Computed values

Task: estimate the PBEsol result for trigonal Al₃PAsSb (P3m1).
Answer: elastic constant C13 36.48 GPa, elastic constant C33 134.8 GPa, elastic constant C44 31.40 GPa, Poisson's ratio (Hill average) 0.272, Vickers hardness (empirical estimate) 5.491 GPa and longitudinal speed of sound in a polycrystal 5.721 km/s

Task: estimate the r2SCAN result for tetragonal NbRu₂Co (P4/mmm).
Answer: elastic constant C13 226.6 GPa, elastic constant C33 372.1 GPa, elastic constant C44 177.9 GPa, Poisson's ratio (Hill average) 0.297, longitudinal speed of sound in a polycrystal 6.426 km/s and transverse speed of sound in a polycrystal 3.452 km/s

Task: estimate the PBEsol result for tetragonal AgV₂Sb₃ (P-4m2).
Answer: elastic constant C13 61.68 GPa, elastic constant C33 195.8 GPa, elastic constant C44 53.02 GPa and largest spin moment on one atom 0.950 μB

Task: estimate the LDA result for trigonal niobium disulfide (P-3m1).
Answer: elastic constant C13 16.37 GPa, elastic constant C33 70.79 GPa and elastic constant C44 27.72 GPa

Task: estimate the r2SCAN result for tetragonal niobium diphosphide (I4/mmm).
Answer: elastic constant C13 69.84 GPa, elastic constant C33 436.0 GPa, elastic constant C44 65.08 GPa, Poisson's ratio (Hill average) 0.240, longitudinal speed of sound in a polycrystal 7.227 km/s and transverse speed of sound in a polycrystal 4.229 km/s

Q: What does PBE give for hexagonal Ti₃Si₃N₈ (P-6)?
A: The elastic constant C13 is 109.7 GPa, the elastic constant C33 is 358.6 GPa, the elastic constant C44 is 51.25 GPa, the Poisson's ratio (Hill average) is 0.354, the longitudinal speed of sound in a polycrystal is 8.862 km/s and the transverse speed of sound in a polycrystal is 4.213 km/s.

Q: What does LDA give for tetragonal Ga₂AlP₃ (I-4m2) (keeping the Ga₂AlAs₃ lattice)?
A: The elastic constant C13 is 27.21 GPa, the elastic constant C33 is 99.97 GPa, the elastic constant C44 is 57.22 GPa, the Poisson's ratio (Hill average) is 0.145, the longitudinal speed of sound in a polycrystal is 5.980 km/s and the transverse speed of sound in a polycrystal is 3.853 km/s.

Q: What does PBEsol+D3(BJ) give for tetragonal HgMg₂SeTe₂ (I-4m2)?
A: The elastic constant C13 is 39.71 GPa, the elastic constant C33 is 43.79 GPa, the elastic constant C44 is 15.59 GPa, the Poisson's ratio (Hill average) is 0.384, the longitudinal speed of sound in a polycrystal is 3.341 km/s and the transverse speed of sound in a polycrystal is 1.449 km/s.

Task: estimate the PBEsol result for trigonal LaScAl₂O₆ (P-3m1).
Answer: elastic constant C13 154.3 GPa, elastic constant C33 276.7 GPa, elastic constant C44 119.2 GPa, Poisson's ratio (Hill average) 0.326, longitudinal speed of sound in a polycrystal 7.548 km/s and transverse speed of sound in a polycrystal 3.834 km/s

Task: estimate the PBEsol result for tetragonal Al₃PAs₂ (I-4m2).
Answer: elastic constant C13 58.23 GPa, elastic constant C33 113.7 GPa, elastic constant C44 53.65 GPa, Poisson's ratio (Hill average) 0.272, Vickers hardness (empirical estimate) 6.251 GPa and longitudinal speed of sound in a polycrystal 6.345 km/s

Q: What does PBEsol give for tetragonal GaAl₂Sb₃ (I-4m2)?
A: The elastic constant C13 is 39.50 GPa, the elastic constant C33 is 80.55 GPa, the elastic constant C44 is 37.41 GPa, the Poisson's ratio (Hill average) is 0.265, the Vickers hardness (empirical estimate) is 4.469 GPa and the longitudinal speed of sound in a polycrystal is 4.464 km/s.

Task: estimate the LDA result for trigonal Zn₂PI (P3m1).
Answer: elastic constant C13 11.95 GPa, elastic constant C33 63.25 GPa and elastic constant C44 6.79 GPa